Calculated properties

When the gas-phase silylation RuCp2 + SiH4 → Ru(SiH3)Cp + CpH is calculated with PW6B95-D3(BJ)//ωB97X-D3(BJ) (remark: not checked against measurements), the relative enthalpy ΔH of the singlet TS in step 1 of 2 at 298 K (separated reactants as zero) is 147.7 kJ/mol.
We ran r2SCAN-D4//ωB97X-D3(BJ) on the gas-phase reaction Ru(C2H5)Cp(CO)2 + B(OH)(OSiH3)2 → Ru(OB(OSiH3)2)Cp(CO)2 + C2H6 (second reactant: a molecular model of boron's hydroxyl; surface modeled: silica) (remark: not checked against measurements) and found that its relative enthalpy ΔH of the singlet TS in step 2 of 2 at 298 K (separated reactants as zero) is 147.7 kJ/mol.
When the gas-phase formation of MoHF5 and Al(CH3)2F from MoF6 and AlH(CH3)2 via ligand exchange is calculated with PBE0-D3(BJ)//ωB97X-D3(BJ) (remark: not checked against measurements), the relative enthalpy ΔH of the singlet TS in step 1 of 2 at 298 K (separated reactants as zero) is -6.3 kJ/mol.
When the gas-phase reaction TaI5 + N2H4 → Ta(NH2NH)I4 + HI is calculated with ωB97M-V//ωB97X-D3(BJ) (remark: this method missed its lab check on activation energies), the relative enthalpy ΔH of the singlet TS in step 1 of 2 at 298 K (separated reactants as zero) is -50.2 kJ/mol.
We ran r2SCAN-D4//ωB97X-D3(BJ) on CuCl + N2O → CuOCl + N2 (O transfer, gas phase) (remark: the same calculation in ωB97M-V missed its lab check on activation energies) and found that its enthalpy of the transition state at 298 K relative to the separated reactants for step 1 of 2 on the triplet pathway is 102.8 kJ/mol.
We ran ωB97M-V//ωB97X-D3(BJ) on the gas-phase ligand exchange Ir(acac)(cod) + Si2H6 → IrH(cod) + CH3C(O)CHC(CH3)OSiH2SiH3 (acac: acetylacetonate, cod: 1,5-cyclooctadiene) (remark: not checked against measurements) and found that its relative enthalpy ΔH of the singlet TS in step 2 of 2 at 298 K (separated reactants as zero) is 68.4 kJ/mol.
When the gas-phase reaction HN(CH3)2 + Si(OH)(OSiH3)3 → H2O + Si(OSiH3)3(N(CH3)2) (second reactant: a molecular model of a lone silanol; surface modeled: silica) is calculated with PBE0-D3(BJ)//ωB97X-D3(BJ) (remark: not checked against measurements), the relative enthalpy ΔH of the singlet TS in step 2 of 2 at 298 K (separated reactants as zero) is 67.4 kJ/mol.
When the gas-phase reaction between MoO2Br2 and HCHO yielding the addition product Mo(HCOO)(OH)Br2 is calculated with ωB97M-V//ωB97X-D3(BJ) (remark: not checked against measurements), the enthalpy of the transition state at 298 K relative to the separated reactants for step 2 of 2 on the triplet pathway is 234.7 kJ/mol.
We ran CCSD(T)//ωB97X-D3(BJ) on the gas-phase conversion of Pt(CH3)2(CO)2 to Pt(SiH3)(CH3)(CO)2 via silylation by SiH4 with release of CH4 (remark: not checked against measurements; its basis overbinds saddles with such heavy atoms, so the barrier is probably too low) and found that its relative enthalpy ΔH of the singlet TS in step 2 of 2 at 298 K (separated reactants as zero) is 92.3 kJ/mol.
When the gas-phase silylation Rh(acac)(cod) + SiH4 → Rh(SiH3)(cod) + Hacac (Hacac: acetylacetone (enol), acac: acetylacetonate, cod: 1,5-cyclooctadiene) is calculated with PBE0-D3(BJ)//ωB97X-D3(BJ) (remark: not checked against measurements), the relative enthalpy ΔH of the singlet TS in step 2 of 2 at 298 K (separated reactants as zero) is 91.2 kJ/mol.
We ran ωB97M-V//ωB97X-D3(BJ) on the gas-phase oxidative addition of SiH2Cl2 to Co(CO)2(NO) to form CoH(SiHCl2)(CO)2(NO) (remark: this method missed its lab check on activation energies; the saddle lies below the product; spin-contaminated; part of the path wasn't followed, so the barrier may be higher) and found that its ΔH‡(298 K) from separated reactants on the singlet surface is -50.0 kJ/mol.
When the gas-phase formation of BHCl2 and BH2Cl from BCl3 and BH3 via ligand exchange is calculated with CCSD(T)//ωB97X-D3(BJ) (remark: not checked against measurements), the relative enthalpy ΔH of the singlet TS in step 2 of 2 at 298 K (separated reactants as zero) is -12.9 kJ/mol.
When the gas-phase reaction MoO2I2 + N2H4 → MoO2(NH2NH)I + HI is calculated with CCSD(T)//ωB97X-D3(BJ) (remark: the same calculation in ωB97M-V missed its lab check on activation energies; its basis overbinds saddles with such heavy atoms, so the barrier is probably too low), the relative enthalpy ΔH of the singlet TS in step 1 of 2 at 298 K (separated reactants as zero) is 0.0 kJ/mol.
When the gas-phase formation of TiClI3 and TiCl3I from TiI4 and TiCl4 via ligand exchange is calculated with r2SCAN-D4//ωB97X-D3(BJ) (remark: not checked against measurements), the relative enthalpy ΔH of the singlet TS in step 1 of 2 at 298 K (separated reactants as zero) is 23.6 kJ/mol.
We ran ωB97M-V//ωB97X-D3(BJ) on the gas-phase ligand exchange WOF4 + BH3 → WH(O)F3 + BH2F (remark: not checked against measurements) and found that its relative enthalpy ΔH of the singlet TS in step 2 of 2 at 298 K (separated reactants as zero) is -35.8 kJ/mol.
When the gas-phase ligand exchange Rh(acac)(cod) + BH3 → RhH(cod) + BH2OC(CH3)(CHC(CH3)(O)) (acac: acetylacetonate, cod: 1,5-cyclooctadiene) is calculated with ωB97M-V//ωB97X-D3(BJ) (remark: not checked against measurements; a lower saddle may exist), the relative enthalpy ΔH of the singlet TS in step 2 of 2 at 298 K (separated reactants as zero) is -3.0 kJ/mol.